DFT results

| Crystal | Space group | Theory | Formation energy [eV/atom] |
|---|---|---|---|
| Br₄Cl₂Cs₂Zr | No. 12 | r2SCAN+rVV10 | -2.07 |